Computed values

Formula; Space group; System; experiment; Method; Calculated smallest direct gap [eV]
PbTiO3 (lead titanium oxide); No. 160; -; -; LDA; 2.179
ordered ZnS0.25Se0.25Te0.5; No. 38; -; -; r²SCAN; 1.128
AgBiBr5Cs2I; No. 107; -; -; SCAN; 2.414
zinc blende Si0.5Ge0.5; -; -; -; RPBE; 1.476
ordered W0.5Mo0.5O3; No. 38; +1% biaxial strain in the (001) plane; -; PBE; 1.510
ZrHf2O6; C222; on the lattice of GeHf2O6; -; HSE06@PBE; 6.102
ordered Sn0.5Ge0.5S0.5Se1.5; No. 156; -; -; HSE06@PBE; 1.109
MgZn5Se6; P3m1; -; -; LDA; 1.377
O10SbTa3; No. 99; at 6 GPa; -; PBE; 1.450
zinc blende indium monophosphide; -; +2% biaxial strain in the (001) plane; unstrained InP (zincblende, F-43m): band gap = 1.34 eV (300 K, direct); HSE06@PBE; 0.829
H2NbO6Sb; No. 148; -; -; AM05; 2.484
TiO2 (titanium(IV) oxide); No. 227; +0.75% biaxial strain in the (001) plane; unstrained TiO2 (anatase, I41/amd): smallest direct gap = 3.5 eV; PBEsol; 3.349
AlB2N3; No. 12; -; -; HSE06; 4.439
NaNO3 (nitrate of soda); No. 155; -; -; HSE06; 5.367
clinopyroxene calcium magnesium disilicate; -; -1% biaxial strain in the (001) plane; -; mBJ; 7.384
Li2O7PbSb2; No. 139; -; -; PBE0@PBE; 3.169